Simulation summary

monoclinic CuMn5Cl12 (C2/m, monoclinic) | r2SCAN+U+rVV10 | cell volume per atom: 22.5 A^3/atom